DFT results

formula, theory, remark, hopping diffusion barrier E_hop along the lowest-barrier direction [eV]
single Mo adatom on the Cu(111) surface whose outermost layer is one-quarter Ge, DFT-PBEsol, not checked against measurements; the added element's arrangement is assumed, 0.108